DFT results

Pb₂SnTiO₆ [Pmm2] by DFT-PBE => mean atomic volume 15 Å3/atom